Computed values

With HSE06+D3(BJ), we obtain for Sn2Pt2S6TeSe (P1) (remark: doubtful) an electron effective mass m* of 0.32 m₀.
With r2SCAN+D3(BJ), we obtain for monoclinic C6H10Se6 (C2, No. 5) (pressurized to 6 GPa) an electron effective mass m* of 1.13 m₀.
Calculations on monoclinic Na2Li2TiS2O2 (C2/m, No. 12) with r2SCAN yield an electron effective mass m* of 2.26 m₀.
Calculations on monoclinic C2H5O3Re (P21/c, No. 14) (pressurized to 1.5 GPa) with SCAN (remark: doubtful) yield an electron effective mass m* of 5.49 m₀.
Calculations on rhombohedral Mg3Be4STe6 (R3m, No. 160) with PBEsol yield an electron effective mass m* of 0.40 m₀.
With LDA, we obtain for orthorhombic CsCN (Pmmn, No. 59) (remark: doubtful) an electron effective mass m* of 0.91 m₀.
With PBEsol, we obtain for tetragonal Na2AlBSe4 (I-4, No. 82) an electron effective mass m* of 0.22 m₀.
With r2SCAN, we obtain for CdBe2HgS4 (I-42m) an electron effective mass m* of 0.23 m₀.
Calculations on CO2 phase III (-1.2% [100] uniaxial strain) with r2SCAN+D3(BJ) yield an electron effective mass m* of 0.71 m₀.
Calculations on Au2ZnSiSeTe3 (P1) with vdW-DF-cx yield an electron effective mass m* of 0.29 m₀.
With PBEsol, we obtain for rhombohedral KBiSSe (R3m, No. 160) (50% unlike-species pairs, R3m ordering) an electron effective mass m* of 0.20 m₀.
With PBEsol, we obtain for tetragonal AgGaS2 (+0.8% isotropic strain within the (110) plane) an electron effective mass m* of 0.13 m₀.
Calculations on monoclinic NbOBrI2 (C2/m, No. 12) (-1% isotropic strain within the (010) plane) with r2SCAN+D3(BJ) yield an electron effective mass m* of 2.24 m₀.
With rVV10, we obtain for Pb2GeBr6 (R-3m) an electron effective mass m* of 0.47 m₀.
Calculations on CdAl2O4 (R3m) with LDA yield an electron effective mass m* of 0.34 m₀.
With rev-vdW-DF2, we obtain for monoclinic ordered As2Te1.5S1.5 (Cm, No. 8) (remark: doubtful) an electron effective mass m* of 0.21 m₀.
Calculations on C7H7IN2O (P-1) with rVV10 (remark: doubtful) yield an electron effective mass m* of 3.13 m₀.
With r2SCAN+D3(BJ), we obtain for C7H4BrNS (P21) an electron effective mass m* of 2.37 m₀.
Calculations on Ga2AlAs3 (Cmc21) (Cmc21 order with 33% unlike pairs) with r2SCAN yield an electron effective mass m* of 0.18 m₀.
Calculations on rhombohedral Li2MgBeN2 (R3m, No. 160) with HSE06 yield an electron effective mass m* of 0.37 m₀.
Calculations on La2TaNbN4O2 (Pm) with HSE06 yield an electron effective mass m* of 0.75 m₀.
With LDA, we obtain for β-O ((0001) plane strained biaxially by +2%, remaining dimensions unchanged) an electron effective mass m* of 2.59 m₀.
With mTASK, we obtain for cubic Sr2ScAuO6 (Fm-3m, No. 225) (remark: doubtful) an electron effective mass m* of 0.46 m₀.
Calculations on monoclinic CaP4 (P21/c, No. 14) with vdW-DF3-opt1 (remark: doubtful: the gap is so narrow that the bands may be inverted) yield an electron effective mass m* of 0.76 m₀.
With PBEsol, we obtain for tetragonal Rb2HgSnSe4 (I-42m, No. 121) (cell parameters taken from K2HgSnSe4) an electron effective mass m* of 0.35 m₀.
With r2SCAN, we obtain for SnTiF6 (Fm-3m) (remark: doubtful) an electron effective mass m* of 5.15 m₀.
Calculations on trigonal SrZrTeO6 (P312, No. 149) (pressurized to 6 GPa) with TPSS yield an electron effective mass m* of 0.57 m₀.
Calculations on monoclinic Zn4S2SeTe (Pm, No. 6) (-1.6% isotropic strain within the (001) plane) with LDA yield an electron effective mass m* of 0.13 m₀.
Calculations on LiP3O8 (C2/m) with SCAN (remark: doubtful) yield an electron effective mass m* of 0.75 m₀.
Calculations on monoclinic Sr2Ta2O7 (C2/m, No. 12) with MS2 yield an electron effective mass m* of 2.01 m₀.
Calculations on rhombohedral SrTl2MoWO8 (R3m, No. 160) with PBEsol yield an electron effective mass m* of 1.76 m₀.
With PBEsol, we obtain for β-cristobalite SiO2 (I-42d, No. 122) (+2.4% isotropic strain within the (100) plane) an electron effective mass m* of 0.55 m₀. In experiments on SiO2 (amorphous), the electron mass is 0.5 m_e (film, tunnelling effective mass, thermally grown thin oxide, Fowler-Nordheim tunnelling).